PBE0-D3(BJ) predicts that the gas-phase reaction Ti(OEt)4 + HF → TiF(OEt)3 + EtOH (remark: not checked against measurements; the reactants first form a complex; the barrier from the reactants' complex may be much higher) has an enthalpy of activation, ΔH‡, at T = 298 K for a single step, with separated reactants as the zero of enthalpy of -30.0 kJ/mol and an activation entropy at 298 K and 1 bar for a single step, relative to separated reactants of -163 J/(mol K).

CCSD(T)//ωB97X-D3(BJ) gives the ligand-exchange pathway from MoO2F2 + SiH2Cl2 to MoH(O)2F + SiHCl2F in the gas phase (remark: not checked against measurements; its basis overbinds saddles with such heavy atoms, so the barrier is probably too low) a 298 K activation enthalpy for the singlet channel measured from the separated-reactant asymptote of 58.0 kJ/mol.

PW6B95-D3(BJ)//ωB97X-D3(BJ) predicts that the gas-phase protolysis CoCp2 + HCOOH → Co(HCOO)Cp + CpH (remark: the same calculation in ωB97M-V missed its lab check on activation energies; part of the path wasn't followed, so the barrier may be higher) has a ΔH‡(298 K) from separated reactants on the quartet surface of 60.6 kJ/mol.

PW6B95-D3(BJ)//ωB97X-D3(BJ) gives the gas-phase reaction HfCpCl3 + Si(OCH3)(OSiH3)3 → Hf(CH3O)CpCl2 + SiCl(OSiH3)3 (second reactant: a molecular model of a methoxy group; surface modeled: silica) (remark: not checked against measurements; the saddle lies below the separated products; another of the model's groups binds in the highest saddle, which may lie too low) a 298 K activation enthalpy for the singlet channel measured from the separated-reactant asymptote of 12.2 kJ/mol.

r2SCAN-D4//ωB97X-D3(BJ) gives the gas-phase oxidative-addition pathway from W(CO)5 + NH3 to WH(NH2)(CO)5 (remark: the same calculation in ωB97M-V missed its lab check on activation energies) a 298 K activation enthalpy for the singlet channel measured from the separated-reactant asymptote of 76.6 kJ/mol.

r2SCAN-D4//PBE0-D3(BJ) predicts that the gas-phase reaction GaCl2(NHiPr) → GaCl2(NH2) + propene (remark: not checked against measurements; the program warned about an electronic state) has an enthalpy of activation at 298 K (one step) of 273.6 kJ/mol.

ωB97M(2)//PBE0-D3(BJ) predicts that the gas-phase reaction TiBr4 + H2 → TiHBr3 + HBr (remark: not checked against measurements) has an enthalpy of activation, ΔH‡, at T = 298 K for a single step, with separated reactants as the zero of enthalpy of 185.1 kJ/mol.

CCSD(T)//ωB97X-D3(BJ) predicts that gas-phase silyl group transfer between Zn(CH3)2 and SiH4 producing Zn(SiH3)(CH3) and CH4 (remark: not checked against measurements; its basis overbinds saddles with such heavy atoms, so the barrier is probably too low) has a 298 K activation enthalpy for the singlet channel measured from the separated-reactant asymptote of 180.1 kJ/mol.